First-principles data

amorphous 2:2:1 indium-gallium-zinc oxide, O atom (of a hydroxyl; neighbours In at 2.23 Å (which has 6 O), In at 2.25 Å (6 O); H at 0.986 Å; 0.99 Å from the defect) at interstitial H (charge -1; as a hydroxyl; nearest metals Ga at 2.3 Å, In at 2.6 Å, In at 2.7 Å, Ga at 2.7 Å and In at 2.9 Å) by DFT-r2SCAN (remark: not checked against measurements; a learned potential made the glass; the structure isn't a minimum in HSE06; metals trap two of the electrons, and in HSE06 such forms are almost never as stable as charge +1; without the cell's charged background, about 0.2 eV higher per unit of positive charge; with the core hole its sign may differ) => initial-state O 1s core-level binding energy shift relative to the O average in the defect-free film -0.38 eV, initial-state O 1s core-level shift (CLS) from the same atom's binding energy in the pristine structure 0.05 eV
amorphous 2:1:2 indium-gallium-zinc oxide, In atom (bonded to 6 O; to 5 O without the defect; 2.89 Å from the defect) at an O vacancy (charge +2; the missing O was bonded to 3 In; nearest metals In at 2.2 Å, In at 2.9 Å, In at 3.0 Å, Zn at 3.1 Å and Ga at 3.6 Å) by DFT-r2SCAN (remark: not checked against measurements; a learned potential made the glass; without the cell's charged background, about 0.2 eV higher per unit of positive charge; with the core hole its sign may differ) => initial-state In 1s core-level binding energy shift relative to the In average in the defect-free film 0.37 eV, initial-state In 1s core-level shift (CLS) from the same atom's binding energy in the pristine structure 0.57 eV
InP (F-43m) with a substitutional sulfur concentration of 1.2×10²¹ cm⁻³ (6.25% of the phosphorus sublattice), ordered neutral dopants, undoped-host lattice (r2SCAN+rVV10), site sym. -43m by DFT-r2SCAN (remark: not checked against measurements) => average S nearest-neighbor distance 2.626 Å, displacement Δr of S relative to the host lattice site 0.00 Å, average bond length of the replaced host atom before doping 2.549 Å
surface reaction SiF4_ads → SiF3_ads + F_ads on single-crystal Mo(110) by rev-vdW-DF2 (remark: the saddle is mainly another motion than the bond's breaking) => transition-state Si–F bond length for the bond being broken 1.62 Å, ν_imag of the transition state (magnitude, slab frozen) 81 cm-1, net Bader charge of the adsorbate at the transition state -0.36 e, zero-point energy contribution to the forward activation barrier -0.03 eV
one Pt atom on free-standing monolayer 1T-PtSe2 with one Pt vacancy by RPBE on r2SCAN+rVV10 geometries (remark: the same calculation in r2SCAN+rVV10 missed its lab check; a much deeper state that heals the lattice may be missing; a lower state that displaces an atom of the sheet isn't counted) => binding energy at the global-minimum site with respect to the free atom, positive if bound 4.53 eV, energy change from an adatom on the pristine sheet to the most stable site -1.95 eV
RuAl [Pm-3m], step along [010] on the Al-ended (100) surface, unreconstructed, one layer high, from the vicinal (201) surface with terraces 6.0 Å wide, lowest-energy edge termination in PBEsol at midway chemical potentials, whose least coordinated atom is Al with 6 neighbours, with 0.5 more Al atoms per period than the crystal and its terraces would have, for the Ru atom with 13 neighbours within 3.09 Å by DFT-PBEsol => atomic shift from the bulk-truncated position perpendicular to the vicinal plane (positive toward the vacuum) 0.02 Å, average relative bond-length change Δd/d_bulk -0.4 %, centroid of the occupied d-projected DOS with respect to E_F -2.30 eV
gaseous NCl2⁻, triplet, in loosely held pieces, anion of: nitrogen dichloride by r2SCAN-D4//ωB97X-D3(BJ) => ΔE_elec(singlet − triplet) 0.45 eV
amorphous InGaZnO4 (a-InGaZnO4), O atom (bonded to 2 Ga and 1 Zn; 2.75 Å from the defect) at interstitial H (charge -1; as a hydroxyl; nearest metals Ga at 2.5 Å, Ga at 2.5 Å, Zn at 2.6 Å, Zn at 3.0 Å and In at 3.3 Å) by HSE06 on r2SCAN geometries (remark: such values missed their lab check; a learned potential made the glass; it may ionize in a larger cell; metals trap two of the electrons, and in HSE06 such forms are almost never as stable as charge +1; includes a lasting rearrangement of the glass) => NQCC C_Q for ¹⁷O 6.04 MHz